Calculated properties

According to rev-vdW-DF2, the reaction Ru(acac)3(g) + 12 O2(g) → Ru(s) + 15 CO2(g) + 21/2 H2(g) (acac: acetylacetonate) (remark: this method missed its lab check, putting depositions too far uphill) has an electronic energy of reaction of -45.52 eV, a ΔG$_{rxn}$ (200 °C, each gas at 1 bar) of -54.44 eV, a ΔG$_{rxn}$ (300 °C, each gas at 1 bar) of -55.93 eV and a ΔG$_{rxn}$ (400 °C, each gas at 1 bar) of -57.45 eV.
At the rev-vdW-DF2 level, the net ALD reaction MoCl$_{5}$(g) + 5/2 HCHO(g) → Mo(s) + 5 HCl(g) + 5/2 CO(g) (remark: this method missed its lab check, putting depositions too far uphill) shows an electronic energy of reaction of 1.70 eV, a ΔG$_{rxn}$ (200 °C, each gas at 1 bar) of -1.22 eV, a ΔG$_{rxn}$ (300 °C, each gas at 1 bar) of -1.74 eV and a ΔG$_{rxn}$ (400 °C, each gas at 1 bar) of -2.26 eV.